DFT results

PBE gives CuPt-type In0.5Al0.5P a lattice constant a of 4.047 Å, a lattice constant c of 19.86 Å, a density of 3.604 g/cm³, a mean distance to the nearest neighbour of 2.428 Å and a shortest distance between two atoms of 2.372 Å.

r2SCAN+D3(BJ) predicts that trigonal ordered Zr0.5Ti0.5S2 [P-3m1] has a lattice constant a of 3.549 Å and a lattice constant c of 11.52 Å.